Computed values

When ordered ZnSiSb0.5P1.5 (C2, monoclinic) is calculated with r²SCAN, the shear modulus μ is 52 GPa and the Young's modulus of elasticity is 128 GPa.
We ran r²SCAN+rVV10 on Cd3SSe2 (Cmc21, orthorhombic) and found that its shear modulus μ is 15 GPa and its Young's modulus of elasticity is 40 GPa.
When Mn2CoGe5 (P-4n2) is calculated with r²SCAN, the shear modulus μ is 59 GPa and the Young's modulus of elasticity is 146 GPa.
We ran r²SCAN on HfPtAl (Pnma) and found that its shear modulus μ is 66 GPa and its Young's modulus of elasticity is 176 GPa.
We ran r²SCAN+U on Li2Mo3O12Zn2 (P-1, triclinic) and found that its shear modulus μ is 22 GPa and its Young's modulus of elasticity is 60 GPa.
When CaGe2Ru2 (I4/mmm, tetragonal) is calculated with r²SCAN, the shear modulus μ is 56 GPa and the Young's modulus of elasticity is 144 GPa.
When Bi4CaO8 (P-1, triclinic) is calculated with r²SCAN, the shear modulus μ is 25 GPa and the Young's modulus of elasticity is 66 GPa.
We ran r²SCAN on AlZn3Zr2 (Pmm2, orthorhombic) and found that its shear modulus μ is 84 GPa and its Young's modulus of elasticity is 203 GPa.